compound & space group & case & method & result \\
\hline
Ni$_4$FeGa$_5$ & P4/mmm, #123 & - & PET-OMat-S (machine-learned potential) & G$_H$ 49.58 GPa; Hill-averaged Young's modulus 134.4 GPa; elastic stiffness constant C$_{11}$ 185.8 GPa; elastic stiffness constant C$_{12}$ 136.4 GPa; elastic stiffness constant C$_{13}$ 140.8 GPa; elastic stiffness constant C$_{33}$ 183.2 GPa \\
Pt$_2$In$_3$ & P$\bar{3}$m1, #164 & - & AM05 & E$_f$ -0.5 eV per atom \\
Ta$_2$W$_4$Mo & R$\bar{3}$m, #166 & - & DFT (r2SCAN) & electronic density of states near the Fermi level (within about 0.2 eV) 0.368 states/eV per atom \\
Mg$_2$HgO$_3$ & P2/m, #10 & - & MACE-MPA-0 (machine-learned potential) & atomic volume 12 Å3/atom \\
Bi$_2$Sb$_2$STe$_5$ & R3m, #160 & ε_[11$\bar{2}$0] = +2%, uniaxial & PBEsol0 & calculated direct gap E$_g$,dir 1.191 eV \\
TaCrPt$_6$ & P$\bar{6}$m2, #187 & - & DFT (r2SCAN) & DOS spin polarization near E$_F$ 42.20 %; G$_H$ 87.12 GPa; Hill-averaged Young's modulus 235.0 GPa; elastic stiffness constant C$_{11}$ 403.9 GPa; elastic stiffness constant C$_{12}$ 193.7 GPa; elastic stiffness constant C$_{13}$ 185.0 GPa \\
Ti4PdCu & P4/mmm & - & DFT (PBEsol) & calculated band gap 0.0 eV \\
LiAg$_2$SbSe$_4$ & P$\bar{4}$2m, #111 & - & AM05 & Θ$_D$ (elastic) 104.8 K \\